Calculated properties

We ran PBEsol on Pt₂ScPr₂ [R-3, No. 148] and found that its energy to lift an f electron into the empty bands, in the Hubbard-I limit is 3.4 eV. When Bi₂Np [P2₁/m, No. 11] is calculated with PBEsol, the energy to lift an f electron into the empty bands, in the Hubbard-I limit is 1.5 eV. When Tl7Sm6InSe14 [R-3] is calculated with PBEsol, the energy to lift an f electron into the empty bands, in the Hubbard-I limit is 6.5 eV. We ran PBEsol on UIrGa [P-62m] and found that its energy to lift an f electron into the empty bands, in the Hubbard-I limit is 2.8 eV. We ran PBEsol on BiPd₂Gd₅ [I4/mcm, No. 140] and found that its energy to lift an f electron into the empty bands, in the Hubbard-I limit is 7.8 eV. When EuPd3 [Pm-3m] is calculated with PBEsol, the energy to lift an f electron into the empty bands, in the Hubbard-I limit is 6.0 eV. We ran PBEsol on OsNpB₄ [Cmmm, No. 65] and found that its energy to lift an f electron into the empty bands, in the Hubbard-I limit is 0.3 eV. When inverse perovskite SnYb₃O is calculated with PBEsol, the energy to lift an f electron into the empty bands, in the Hubbard-I limit is 0.6 eV.